Calculated properties

Task: estimate the PET-OMAD-S+D3(BJ) (machine-learned potential) result for Mg<sub>2</sub>Al<sub>2</sub>Se<sub>3</sub>Te<sub>2</sub> (P-3m1, No. 164).
Answer: lowest optical phonon at the zone centre (negative if imaginary) 32.46 cm⁻¹

Q: What does HSE06 give for CoPtSe<sub>4</sub> (P1, No. 1) (remark: doubtful: it includes the strain energy of another functional's geometry)?
A: The energy relative to the P2/m order is 1.369 meV/atom.

Task: estimate the GGA-PBEsol result for Ni<sub>2</sub>Fe<sub>2</sub>Co<sub>3</sub> (R3m, No. 160).
Answer: density of states within about 0.2 eV of the Fermi level 1.191 states/eV per atom, spin polarisation near the Fermi level -39.82 % and largest spin moment on one atom 2.319 μB

Task: estimate the r²SCAN result for Ag<sub>3</sub>Rh<sub>3</sub>Ir<sub>6</sub>Al<sub>4</sub> (Cm, No. 8).
Answer: computed band gap 0.00 eV

Q: What does HSE06 give for Sr<sub>10</sub>N<sub>4</sub>SeS<sub>3</sub> (P1, No. 1) (-3% biaxial strain in the (010) plane)?
A: The longest distance from S to its first shell of neighbours is 3.122 Å and the strain normal to the (010) plane is 1.644 %.

Q: What does PET-MAD-S 1.6 (machine-learned potential) give for Rh<sub>5</sub>Sn<sub>3</sub> (Cmmm, No. 65)?
A: The volume is 16.0 Å³/atom.

Q: What does r²SCAN give for MgZn3Se4 (Cm)?
A: The formation energy is -0.99 eV/atom.

Task: estimate the GGA-PBEsol result for SrAu<sub>3</sub>Ga (P4/nmm, No. 129).
Answer: bulk modulus 81 GPa